{"formula": "AlRuMo2", "sg": "P4mm", "xc": "GGA-PBEsol", "density of states within about 0.2 eV of the Fermi level [states/eV per atom]": 0.797, "mean Fermi velocity [10⁵ m/s]": 3.030, "Drude plasma energy (mean over directions) [eV]": 4.271, "Drude plasma energy (in the basal plane) [eV]": 4.569, "Drude plasma energy (along c) [eV]": 3.603, "resistivity times mean free path, ρλ (mean over directions) [10⁻¹⁶ Ω m²]": 10.82}
{"formula": "HfWS4", "sg": "P-6m2", "xc": "LDA", "density of states within about 0.2 eV of the Fermi level [states/eV per atom]": 0.212}
{"formula": "Sn2AuCo", "sg": "P-3m1", "xc": "LDA", "density of states within about 0.2 eV of the Fermi level [states/eV per atom]": 0.538, "mean Fermi velocity [10⁵ m/s]": 6.323}
{"formula": "Cu3Au-type InPt3", "xc": "r2SCAN+SOC", "density of states within about 0.2 eV of the Fermi level [states/eV per atom]": 0.686, "mean Fermi velocity [10⁵ m/s]": 3.602}